{"formula": "WMo2VSe8", "sg": "P3m1", "case": "neutral Se interstitial, 36-atom cell", "xc": "rVV10", "density of states within about 0.4 eV of the Fermi level [states/eV per atom]": 0.226, "spin polarisation near the Fermi level [%]": -21.93, "net spin moment of the cell [μB]": 2.553, "largest spin moment on one atom [μB]": 0.785}
{"formula": "tetragonal Ta4NbW11 intermetallic", "sg": "P-4m2", "xc": "DFT (r2SCAN)", "density of states within about 0.4 eV of the Fermi level [states/eV per atom]": 0.461}
{"formula": "Ba6Sr8Ni", "sg": "R-3", "xc": "hybrid DFT (HSE06)", "density of states within about 0.4 eV of the Fermi level [states/eV per atom]": 1.062}
{"formula": "tetragonal platinum cadmium phosphide Pt5CdP", "sg": "P4/mmm", "case": "aluminum at the cadmium position (AlCd), 1 out of 4", "xc": "hybrid DFT (HSE06)", "density of states within about 0.4 eV of the Fermi level [states/eV per atom]": 0.260}
{"formula": "TiMnCoGa", "sg": "F-43m", "case": "neutral Ga-on-Ti antisite, 32-atom cell", "xc": "DFT (r2SCAN)", "remark": "doubtful", "density of states within about 0.4 eV of the Fermi level [states/eV per atom]": 0.681, "spin polarisation near the Fermi level [%]": -33.90, "net spin moment of the cell [μB]": 35.48, "largest spin moment on one atom [μB]": 3.613}
{"formula": "rock-salt UAs", "xc": "DFT-LDA", "density of states within about 0.4 eV of the Fermi level [states/eV per atom]": 3.046, "spin polarisation near the Fermi level [%]": 69.27, "largest spin moment on one atom [μB]": 1.746, "expt.": "ordered moment 1.93 μB (rock-salt, for U, neutron scattering)"}
{"formula": "LaAl2C2", "sg": "P-3m1", "case": "neutral C interstitial, 30-atom cell", "xc": "DFT (PBEsol)", "density of states within about 0.4 eV of the Fermi level [states/eV per atom]": 0.205}
{"formula": "tetragonal Rh4Cu5 intermetallic", "sg": "I4/mmm", "xc": "hybrid DFT (HSE06)", "density of states within about 0.4 eV of the Fermi level [states/eV per atom]": 0.676}